Simulation summary

We ran r²SCAN on NaMnW2O8 [P-1] and found that its heat of formation is -2.3 eV atom⁻¹.
When cubic Mo₃W [Fm3̄m] is calculated with r²SCAN, the heat of formation is 0.0 eV atom⁻¹.
We ran r²SCAN on trigonal Hf₂Lu₄C₄O [P3̄m1] and found that its heat of formation is -1.3 eV atom⁻¹.
When orthorhombic InNaK₂Sb₂ [Ibam] is calculated with r²SCAN, the heat of formation is -0.6 eV atom⁻¹.
We ran r²SCAN on cubic PtSr [Fm3̄m] and found that its heat of formation is -0.7 eV atom⁻¹.
When tetragonal In₇NiCu₈Te₁₆ [P4̄] is calculated with r²SCAN, the heat of formation is -0.3 eV atom⁻¹.
We ran r2SCAN+rVV10 on BaIr2Al2 [P4/nmm] and found that its heat of formation is -0.7 eV atom⁻¹.
When tetragonal Zr₃Ge₂O₁₀ [I4₁/a] is calculated with r²SCAN, the heat of formation is -3.0 eV atom⁻¹.
When trigonal Mo₂Ta₂Mg₃Si₂N₁₀ [P3̄m1] is calculated with r²SCAN, the heat of formation is -1.1 eV atom⁻¹.
When Ag2HgSnS4 [I-42m] is calculated with r²SCAN, the heat of formation is -0.3 eV atom⁻¹.
When cubic Ga₁₆Pt₁₆Ta₁₅Ti [I4̄3m] is calculated with GGA-PBEsol, the heat of formation is -0.6 eV atom⁻¹.
We ran r²SCAN on rhombohedral GeSb [R3̄m] and found that its heat of formation is 0.1 eV atom⁻¹.
We ran PBE0 on LiCa6LaTi8O24 [Pm] and found that its heat of formation is -3.3 eV atom⁻¹.
When cubic IrOsNbMg [F4̄3m] is calculated with r²SCAN, the heat of formation is -0.4 eV atom⁻¹.
When RbTaO3 [Pm-3m] is calculated with GGA-PBEsol, the heat of formation is -2.7 eV atom⁻¹.
We ran r2SCAN+U on Sr4MgV3O13 [P21/m] and found that its heat of formation is -2.9 eV atom⁻¹.
We ran r2SCAN+rVV10 on trirutile Fe₂TeO₆ and found that its heat of formation is -1.5 eV atom⁻¹.
When tetragonal Pa₄N₅Te₃ [I4/mmm] is calculated with r²SCAN, the heat of formation is -1.8 eV atom⁻¹.
We ran r²SCAN on Ta28O33 [Amm2] and found that its heat of formation is -2.3 eV atom⁻¹.
We ran r2SCAN+rVV10 on monoclinic SnZn₂SiN₄ [Pc] and found that its heat of formation is -0.6 eV atom⁻¹.
When NaCu4Cd7 [P4/mbm] is calculated with GGA-PBEsol, the heat of formation is 0.1 eV atom⁻¹.
We ran r²SCAN on xenotime YPO4 [I41/amd] and found that its heat of formation is -3.3 eV atom⁻¹.
We ran r2SCANh on triclinic Ti₁₁Zr₃Ag₂Sr₁₆O₄₈ [P1] and found that its heat of formation is -3.2 eV atom⁻¹.
We ran r²SCAN on triclinic Nb₆In₅NiO₂₄ [P1̄] and found that its heat of formation is -2.4 eV atom⁻¹.